orthorhombic MnSeO3 (manganese selenite) in Pnma, no. 62, (100) face, 9.0-Å-thick slab | GGA-PBEsol (remark: not the ground state) | surface energy σ 0.48 J/m2
orthorhombic InCl (indium(I) chloride) in Cmcm, no. 63, (100) face, 6.4-Å-thick slab | PET-MAD-S 1.6 (machine-learned potential) | surface energy σ 0.22 J/m2
trigonal BeZnSe2(11-20) in P3m1, no. 156, 5.8-Å-thick slab | RPBE (remark: doubtful: it includes the strain energy of another functional's geometry) | surface energy σ 0.30 J/m2
cubic CaB6 (calcium hexaboride) in Pm-3m, no. 221, (110) face, 11.7-Å-thick slab | PET-OMat-S+D3(BJ) (machine-learned potential) | surface energy σ 3.19 J/m2
orthorhombic tridymite (silica) in C222_1, no. 20, (110) face, 4.4-Å-thick slab | LDA (remark: doubtful: it includes the strain energy of another functional's geometry) | surface energy σ 0.75 J/m2; vs expt.: SiO2 (amorphous): mean surface energy = 0.26 J/m² (296 K, total surface energy (enthalpy), heat of solution)
orthorhombic ordered In0.4Al0.6P(100) in Imm2, no. 44, 8.0-Å-thick slab | GGA-PBEsol | surface energy σ 0.84 J/m2
monoclinic HfTi5N6(100) in C2/m, no. 12, 12.9-Å-thick slab | GGA-PBE | surface energy σ 1.53 J/m2
tetragonal PdNiSi2(110) in P4mm, no. 99, 4.6-Å-thick slab | GGA-PBEsol | surface energy σ 1.06 J/m2